Within rev-vdW-DF2, HgSbAs in R3m is found to have a volume of 29.6 Å³/atom.